DFT results

TiAlO3 (No. 62) was studied in DFT-PBEsol, where its V/N equals 9.0 Å³/atom.

Y2Pt4CdGa (No. 164) was studied in DFT (r2SCAN), where its V/N equals 19.4 Å³/atom.

Within DFT-PBEsol, InSbP2O8 (No. 12) is found to have a V/N of 14.8 Å³/atom.

Ga3PAsSb (P3m1) was studied in DFT-PBEsol, where its V/N equals 23.7 Å³/atom.